Calculated properties

Calculations on a single tellurium impurity atom in Co$_{2}$N (No. 58) with r2SCAN (remark: it replaces Co) yield a heat of solution at saturation of 4.62 eV and a change of volume of 15.9 Å³ per solute atom.
With r2SCAN with HSE06 band edges, we obtain for Al on Ta's site in B-Ta2O5 (C2/c) (in the growth that favours it most) (remark: further charges may be stable) a formation energy with Fermi level at valence band top (charge 0) of 3.95 eV, a formation energy with Fermi level at valence band top (charge -1) of 4.85 eV and a formation energy with Fermi level at valence band top (charge -2) of 6.10 eV.